DFT results

LaAc₂P₃ (Immm, No. 71)
functional: r2SCAN+rVV10
CBM effective mass: 0.18 m_0

LaSbO₂Se (Cmcm, No. 63)
functional: DFT-r2SCAN
CBM effective mass: 0.66 m_0

TlBiPa2O8 (I-4)
functional: DFT-r2SCAN
CBM effective mass: 2.40 m_0

RbK₂NaBr₄ (Cmcm, No. 63)
functional: r2SCAN+rVV10
CBM effective mass: 0.40 m_0

Na₃Ca₂NbS₆ (C2/m, No. 12)
functional: DFT-r2SCAN
CBM effective mass: 1.30 m_0

Lu₃AlO₆ (R3̄, No. 148)
functional: DFT-r2SCAN
CBM effective mass: 0.41 m_0

C₁₄H₈Cu₂N₆O (C2/c, No. 15)
functional: r2SCAN+rVV10
CBM effective mass: 2.70 m_0

LuAg₅F₈ (I4̄, No. 82)
functional: DFT-r2SCAN
CBM effective mass: 0.49 m_0

CuInHfSeS₂ (Cmcm, No. 63)
functional: DFT-r2SCAN
CBM effective mass: 0.56 m_0

Ra₂OCl₂ (Ibam, No. 72)
functional: r2SCAN+rVV10
CBM effective mass: 0.38 m_0

Li₃RaP₂ (C2/m, No. 12)
functional: DFT-r2SCAN
CBM effective mass: 0.66 m_0

Ba₂O(SO₄) (C2/m, No. 12)
functional: DFT-r2SCAN
CBM effective mass: 0.57 m_0

Cs₂KGaI₄ (P2/m, No. 10)
functional: r2SCAN+rVV10
CBM effective mass: 0.63 m_0

Am2ReO5 (I4/m)
functional: DFT-r2SCAN
CBM effective mass: 1.40 m_0

BiGa₂AlSe₆ (C2/c, No. 15)
functional: r2SCAN+rVV10
CBM effective mass: 0.42 m_0

CsBaCuBr₄ (P2₁/m, No. 11)
functional: r2SCAN+rVV10
CBM effective mass: 0.41 m_0